compound	symmetry	system	functional	remark	result
TiTa₄Nb₅ intermetallic	P4/mmm	-	HSE	-	density of states within about 0.2 eV of the Fermi level 1.293 states/eV per atom
Ti₄Co₅Cu intermetallic	P4/mmm	(101) slab, thickness t = 8.7 Å	r2SCAN+rVV10	doubtful	density of states within about 0.2 eV of the Fermi level 0.551 states/eV per atom; spin polarisation near the Fermi level 10.33 %; largest spin moment on one atom 1.620 μB
YMnAu₄ intermetallic	-	(110)-oriented film, roughly 8 angstroms thick	GGA-PBEsol	-	density of states within about 0.2 eV of the Fermi level 0.509 states/eV per atom; spin polarisation near the Fermi level -23.57 %; largest spin moment on one atom 4.112 μB
CuGeP₂	-	(110)-oriented film, ~8 Å thick, indexed on the ordered crystal's axes, outermost P replaced by As	LDA	-	density of states within about 0.2 eV of the Fermi level 0.310 states/eV per atom
SrZn3	Pmmn	(100) surface, 4.3 Å film	r²SCAN	doubtful	density of states within about 0.2 eV of the Fermi level 0.706 states/eV per atom
V₃Mo₈ intermetallic	C2/m	(100) slab, thickness t = 4.7 Å	r2SCAN+SOC	-	density of states within about 0.2 eV of the Fermi level 0.958 states/eV per atom
La₆GaSn₂ intermetallic	-	(101̄0)-oriented film, thickness ≈ 7 Å, indices referred to the ordered cell	HSEsol	-	density of states within about 0.2 eV of the Fermi level 0.973 states/eV per atom
SrRuSb₂ (strontium ruthenium antimonide)	P4/nmm	(100) slab, thickness t = 8.7 Å	GGA-PBEsol	-	density of states within about 0.2 eV of the Fermi level 0.977 states/eV per atom